Simulation summary

Ruddlesden–Popper Ti$_{2}$Sr$_{3}$O$_{7}$ in No. 139, (001)-plane biaxial strain: -0.8% by r2SCAN+D3(BJ)-ATM → total energy per atom referenced to zero strain 1.696 meV/atom, mean biaxial stress (tension positive) -2.698 GPa
VLiBeO$_{4}$ in No. 82, (100)-plane biaxial strain: +0.75% by SevenNet-0 (machine-learned potential) → total energy per atom referenced to zero strain 0.373 meV/atom, mean biaxial stress (tension positive) 0.688 GPa